Computed values

* BrCGd (space group C2/m, #12): r2SCAN+rVV10 magnetic moment 0.00 Bohr magnetons per atom
* NiPd6Cu (space group P4/mmm): r2SCAN meta-GGA magnetic moment 0.32 Bohr magnetons per atom